amorphous InGaZnO4 of low density (5.53 g/cm³), O atom (bonded to 3 In; 2.63 Å from the defect) at an O vacancy holding one H (charge -1; as H on metal; the missing O was bonded to 2 In and 1 Zn; nearest metals Zn at 1.7 Å, In at 1.7 Å, In at 2.3 Å, Zn at 3.2 Å and In at 3.3 Å); LAK on r2SCAN geometries (remark: such values missed their lab check; a learned potential made the glass; metals trap two of the electrons, and in HSE06 such forms are almost never as stable as charge +1; the sign means little, as η is near 1); ¹⁷O NMR quadrupolar coupling parameter C_Q 3.19 MHz